{"formula": "reaction Nb(CO)* → Nb* + CO* on Si-terminated NbSi2(10-12)", "xc": "rev-vdW-DF2", "breaking Nb-C bond distance at the TS [Å]": 2.93, "magnitude of the imaginary frequency at the transition state in the rigid-slab approximation [cm⁻¹]": 50, "net atomic Bader charges summed over the adsorbate in the transition state [e]": 0.21, "ZPE(TS) − ZPE(reactant state) [eV]": 0.00}